DFT results

When ordered Ir₂Te₁.₂₅S₁.₇₅ (space group P1, triclinic) (+2.4% (001) biaxial strain) is calculated with M11-L, the optical absorption threshold at 10 per micron is 1.565 eV, the reflectance at 589 nm is 41.61 %, the refractive index n (λ = 589 nm) is 4.388, the k (589 nm) is 1.014, the refractive index n (λ = 193 nm) is 2.021 and the k (193 nm) is 1.907.